Simulation summary

With r²SCAN+rVV10, we obtain for the reaction P-O + HBr → P-Br + H-O of one molecule with one P-O bond in Si₂₈B₆P₄O₇₅ model of BPSG with three B and two P for every 14 Si (one representative bond, r = 1.56 Å, attacked atom P (neighbors O ×4), leaving atom O (neighbors P ×1, Si ×1, bond angle 143°)) (remark: not checked against measurements; the glass is a bond-switching model; includes a lasting rearrangement of the glass) a ΔE(free molecule + empty glass → pre-reaction complex) of -0.42 eV.

Calculations on the transition state in the aqueous cleavage of the Si-C bond of Si(OH)3-C6H5 (a cluster model of a low-k film, as made or after a plasma) by water (3 further explicit waters, in pure water, direct path with no adduct; at this point: Si-O forms, Si-C breaks and 4 H transfers) with B3LYP-D4/C-PCM yield a Si-C bond distance (bond to the leaving group) of 2.141 Å, an unsigned wavenumber of the imaginary mode of 1012 1/cm, a Si···O distance for the bond being formed of 1.765 Å and an angle between the forming bond and the leaving-group bond of 178 degrees.

Calculations on a titanium-on-hafnium substitution (Ti_{Hf}) in ferroelectric orthorhombic hafnium dioxide (charge +1, spin 1/2, about C1 symmetry, nucleus: O with 3 Hf at 2.05 to 2.16 Å, 2.73 Å from the atom with the most spin) with HSE06 (remark: a lower, rearranged state exists; the electron may be partly the host's own) yield a l = 1 component of the spin population in the atom's PAW sphere of 0.031 electrons.

With r²SCAN+rVV10, we obtain for O-covered Ag(100) at a coverage of 3.0 O atoms/nm², starting from the clean surface (lateral cell area of 1.33 nm²) (remark: from a provisional projection) an ICOHP(O-Ag), mean for added O bonded to 4 Ag of -1.38 eV and a mean BO(O–Ag) by ICOBI, added O bonded to 4 Ag of 0.21.

Calculations on an isolated Si adatom on a 1T-ZrS₂ monolayer with transition-state theory on r²SCAN+rVV10 (remark: this method missed its lab check on barriers; may depend on the cell and k-mesh) yield a Γ_hop per path in the easiest direction at 25 °C of 1500 s⁻¹, a Γ_hop per path in the easiest direction at 100 °C of 130000 s⁻¹, a Γ_hop per path in the easiest direction at 250 °C of 1.9e+07 s⁻¹ and a Γ_hop per path in the easiest direction at 400 °C of 3.2e+08 s⁻¹.

Calculations on the mean spectrum of 8 random O atoms in amorphous oxide of In and Zn in the atomic ratio 1:3 (pristine structure from quench run 7, 1 eV line broadening, absolute energy scale set by the measured peak of ZnO) with LAK with a full core hole on r²SCAN geometries (remark: such values missed their lab check; a learned potential made the glass) yield a rising-edge energy at 0.25 Mb in the O K-edge absorption spectrum of 531.78 eV, a normalized first moment of the O K-edge XAS spectrum over 528–548 eV of 538.45 eV and an O K-edge NEXAFS peak energy (sole peak) of 534.5 eV.

With HISS, we obtain for Ag on Al's site in wurtzite AlN (space group P63mc) (net spin 3 μB at charge +1 and 2 μB at charge 0) a ΔQ in the one-dimensional configuration coordinate diagram (+1/0) of 1.09 amu^½ Å and a ΔR_max between charge states +1 and 0 of 0.07 Å.

With DD-PBE0 on HSE06 geometries, we obtain for a magnesium-on-aluminum substitution (Mg_{Al}) in theta-aluminium oxide (charge +1, spin 1, on the Al site with 6 O at a mean 1.93 Å, about Cs symmetry, nucleus: Al with 4 O at 1.73 to 1.83 Å, 1.83 Å from the atom with the most spin, mean of 2 alike) (remark: the isotropic part lacks core polarization) an isotropic component of the aluminum-27 hyperfine interaction of -11.7 MHz and a ²⁷Al anisotropic hyperfine constant b (A∥ = a + 2b) of 0.68 MHz.

Calculations on SiF₃-SiH₃ + HF + H₃O⁺ (aqueous Si–Si cleavage, Si cluster model) (reactants plus 3 explicit H2O, preformed etchant complex conc. 1 M, associative mechanism) with ωB97M-V/C-PCM//B3LYP-D4 (remark: this method missed its lab check; the change with temperature is unreliable) yield a log₁₀(k_TST/s⁻¹) per bond (80 °C, [preassociated etchant] = 1 M) of -12.9.

Calculations on a single Al atom adsorbed at the B step edge (triangular microfacet) of Re(0001) with PBEsol (remark: the same calculation in r2SCAN+rVV10 missed its lab check on barriers) yield a migration barrier on the upper terrace, by hopping of 0.214 eV, a hopping activation energy along the base of the step of 0.346 eV, a step-edge crossing barrier for a downward hop, referenced to the adatom at the upper edge of 0.486 eV, a saddle-point energy for hopping down the step relative to the terrace-diffusion saddle point of 0.414 eV, a step-descent barrier by exchange, from the upper step edge of 0.974 eV and a Schwoebel barrier for exchange at the step edge (descent saddle less terrace saddle) of 0.902 eV.

Calculations on a complex of an aluminum-on-zinc substitution and a missing indium atom (Al_{Zn}–V_{In}) in indium gallium zinc oxide (space group P2/m) (cation-ordered structure, In site coordinated by 6 O, average distance 2.19 Å, total magnetic moment 2 μB for q = 0 and 1 μB for q = -1) with DD-r²SCAN (remark: one charge is never the lowest (negative U); the same atoms are lower as another defect; the spin is unsure; such values missed their lab check) yield a lattice relaxation energy in charge state 0, starting from the relaxed structure of charge state -1 of 1.31 eV, a Huang-Rhys parameter for charge state 0, from the relaxed geometry of charge state -1 of 44, an effective mode energy in charge state 0, one-dimensional 0/-1 configuration coordinate of 26 meV, a lattice relaxation energy in charge state -1, starting from the relaxed structure of charge state 0 of 1.46 eV, a Huang-Rhys parameter for charge state -1, from the relaxed geometry of charge state 0 of 43 and an effective mode energy in charge state -1, one-dimensional 0/-1 configuration coordinate of 31 meV.

Calculations on P on Si's site next to interstitial F in 4H-SiC (space group P63mc) (4H polytype, charge +1, spin 1/2, on the quasi-cubic site of Si, about C1 symmetry, nucleus: F with 1 Si at 1.64 Å, part of the defect, 2.02 Å from the atom with the most spin) with HSE06 (remark: this charge is never the stable one; in a test radical the isotropic part was over 25% off the all-electron value) yield an isotropic ¹⁹F hyperfine coupling constant of 705 MHz and an axial component b of the fluorine-19 hyperfine interaction (A∥ = a_iso + 2b) of 152 MHz.

Calculations on the band of the Mo-N stretch of N bonded to C and Mo (mixed with the C-N stretch of N bonded to C and Mo; rock of CH3 bonded to C; one mode per cell) at the reacting site after the step O-H* + Mo(NtBu)2(NMe2)2 → O-Mo(NtBu)2(NMe2)* + HNMe2 on Q³ α-cristobalite SiO₂(101) surface (4.9 SiOH nm⁻²) (lateral cell size 1.6 nm²) with rev-vdW-DF2 (remark: the product may have lower forms) yield a ⟨d⟩ of the stretching bonds of 1.788 Å.

Calculations on a Zn atom (with a share of the trapped electrons; neighbours O at 1.90 and 2.13 Å; nearest metal Zn at 2.38 Å; 1.71 Å from the defect) at an O vacancy with one H 4.0 Å away (charge -1; as H on metal; the missing O was bonded to 1 Ga and 2 Zn; the metals nearest to the vacant site are Zn at 1.4 Å, Zn at 1.7 Å, Ga at 2.1 Å, Ga at 3.1 Å and Zn at 3.2 Å) in amorphous Ga-Zn oxide (Ga:Zn = 1:2) with HSE06 on r²SCAN geometries (remark: such values missed their lab check; a learned potential made the glass; metals trap two of the electrons, and in HSE06 such forms are almost never as stable as charge +1; the sign means little, as η is near 1) yield a ⁶⁷Zn quadrupolar coupling constant C_Q of 42.1 MHz and a η (EFG) of 0.97.

Calculations on the surface reaction (CH₃)₂NNH₂* → N(CH₃)₂* + NH₂* on Ru(0001) precovered with 1.3 PhEt/nm² (1.59 nm² cell, PhEt: ethylbenzene) with r²SCAN+rVV10//rev-vdW-DF2 (remark: the same calculation in rev-vdW-DF2 missed its lab check on clean surfaces' barriers) yield a forward activation barrier from the adsorbed reactant of 0.44 eV.

With binary-encounter-Bethe (BEB) theory on G0W0 levels//ωB97X-D3(BJ), we obtain for gaseous TaO(OH)(OtBu)2 (name: bis(tert-butoxo)(hydroxo)oxotantalum) (remark: not checked against measurements) a Maxwellian EII rate coefficient at kT_e = 2 eV of 5.2e-16 m³/s, a Maxwellian EII rate coefficient at kT_e = 3 eV of 5.2e-15 m³/s, a Maxwellian EII rate coefficient at kT_e = 5 eV of 3.9e-14 m³/s and a Maxwellian EII rate coefficient at kT_e = 10 eV of 2.2e-13 m³/s.